Simulation summary

formula & symmetry & case & method & remark & result \\
\hline
Hf1 Se3 Sn1 Te1 & No. 8 & - & WC & - & density of states N(E) averaged over approximately E_F ± 0.2 eV 0.285 states/eV per atom \\
Al1 Co1 (11-20) surface & No. 187 & film thickness 8.1 Å & PBE & - & density of states N(E) averaged over approximately E_F ± 0.2 eV 0.815 states/eV per atom; spin polarization P close to the Fermi level -34.50 %; highest spin magnetic moment among all atomic sites 1.162 μ_B \\
Co2 Hf1 Si2 (100) surface & No. 139 & film thickness 7.4 Å & PBE & - & density of states N(E) averaged over approximately E_F ± 0.2 eV 0.960 states/eV per atom \\
Mo1 N2 Ta1 (10-10) surface & No. 164 & film thickness 7.5 Å & WC & - & density of states N(E) averaged over approximately E_F ± 0.2 eV 0.418 states/eV per atom \\
ordered MoVSe1.5Te2.5 & No. 6 & ultrathin sheet, layer number N = 1 & RPBE & - & density of states N(E) averaged over approximately E_F ± 0.2 eV 0.497 states/eV per atom \\
MnCoSn & P63/mmc & - & PBEsol & - & density of states N(E) averaged over approximately E_F ± 0.2 eV 0.771 states/eV per atom; spin polarization P close to the Fermi level -18.16 %; highest spin magnetic moment among all atomic sites 2.902 μ_B \\
Co1 Fe1 Pt1 & No. 44 & - & PBEsol & - & density of states N(E) averaged over approximately E_F ± 0.2 eV 1.122 states/eV per atom; mean Fermi velocity ⟨v_F⟩ 2.729 10⁵ m/s; spin polarization P close to the Fermi level -62.39 %; highest spin magnetic moment among all atomic sites 2.700 μ_B \\
Bi1 Li5 (10-10) surface & No. 155 & film thickness 4.5 Å & PBEsol & - & density of states N(E) averaged over approximately E_F ± 0.2 eV 0.393 states/eV per atom \\
L12 FeNi3 & Pm-3m & (111) surface, 4.0 Å film & PBE & - & density of states N(E) averaged over approximately E_F ± 0.2 eV 1.107 states/eV per atom; highest spin magnetic moment among all atomic sites 2.852 μ_B \\
WMoN2 & Imm2 & (100) surface, 4.3 Å film & PBE & - & density of states N(E) averaged over approximately E_F ± 0.2 eV 0.689 states/eV per atom \\
L11 CuNi & R-3m & (11-20) surface, 6.2 Å film & r²SCAN & - & density of states N(E) averaged over approximately E_F ± 0.2 eV 1.063 states/eV per atom \\
Ni1 Pt1 Si2 (010) surface & No. 26 & film thickness 5.9 Å & optB88-vdW & - & density of states N(E) averaged over approximately E_F ± 0.2 eV 0.628 states/eV per atom \\
face-centered cubic Zr (001) surface & - & film thickness 11.2 Å & WC & - & density of states N(E) averaged over approximately E_F ± 0.2 eV 1.838 states/eV per atom \\
PdCrSb2 & - & (10-10) film, about 7 Å thick, with Si for the outermost Sb & PBEsol & - & density of states N(E) averaged over approximately E_F ± 0.2 eV 0.612 states/eV per atom; spin polarization P close to the Fermi level 1.26 %; highest spin magnetic moment among all atomic sites 2.928 μ_B \\
Mo1 N2 Nb1 (11-20) surface & No. 187 & film thickness 5.8 Å & PBEsol & - & density of states N(E) averaged over approximately E_F ± 0.2 eV 0.552 states/eV per atom \\
Al3 Co1 Ni2 (10-10) surface & No. 164 & film thickness 10.5 Å & PBEsol & - & density of states N(E) averaged over approximately E_F ± 0.2 eV 0.653 states/eV per atom \\
Hf1 Ni2 Sb1 (10-10) surface & No. 194 & film thickness 11.0 Å & RPBE & - & density of states N(E) averaged over approximately E_F ± 0.2 eV 0.650 states/eV per atom \\
Mo2 W1 & No. 164 & - & r2SCAN+rVV10 & - & density of states N(E) averaged over approximately E_F ± 0.2 eV 0.499 states/eV per atom; mean Fermi velocity ⟨v_F⟩ 8.035 10⁵ m/s \\
Ge4 Mn1 Nb1 & - & (100) slab, ~8 Å slab cut parallel to {001} of the tetragonal parent structure, with Sn occupying the outermost Ge sites & r²SCAN & - & density of states N(E) averaged over approximately E_F ± 0.2 eV 0.643 states/eV per atom; spin polarization P close to the Fermi level -21.53 %; highest spin magnetic moment among all atomic sites 3.216 μ_B \\
TiSi & - & (100) film, about 11 Å thick & r²SCAN & doubtful & density of states N(E) averaged over approximately E_F ± 0.2 eV 0.550 states/eV per atom \\
Nb1 Ni1 Si1 (110) surface & No. 216 & film thickness 7.9 Å & PBE & - & density of states N(E) averaged over approximately E_F ± 0.2 eV 0.420 states/eV per atom \\
1T-NiTe2 (10-10) surface & - & film thickness 16.6 Å & PBEsol & - & density of states N(E) averaged over approximately E_F ± 0.2 eV 0.556 states/eV per atom \\
As2 Zr1 (010) surface & No. 62 & film thickness 5.5 Å & PBEsol & - & density of states N(E) averaged over approximately E_F ± 0.2 eV 0.481 states/eV per atom \\
Al3 Co1 Ru2 (100) surface & No. 65 & film thickness 4.1 Å & PBEsol & - & density of states N(E) averaged over approximately E_F ± 0.2 eV 1.458 states/eV per atom \\